tetragonal HfO₂ (P4₂/nmc), substitutional sodium impurity at the hafnium site by r²SCAN => Bader charge of the Na atom (defect charge -1) 0.88 e, Bader charge of the Na atom (defect charge -3) 0.88 e
antimonselite (Sb₂Se₃), substitutional sodium impurity at the antimony site, Wyckoff position 4c, coordinated by 6 Se at an average distance of 2.95 Å by r²SCAN+rVV10 => Bader charge of the Na atom (defect charge 0) 0.86 e, Bader charge of the Na atom (defect charge -2) 0.85 e
zinc-blende GeSi (F-43m), Na on Ge's site by r²SCAN => Bader charge of the Na atom (defect charge -1) 0.80 e, Bader charge of the Na atom (defect charge -2) 0.80 e
monoclinic WO₃ (P2₁/c), sodium interstitial defect by r²SCAN => Bader charge of the Na atom (defect charge +1) 0.89 e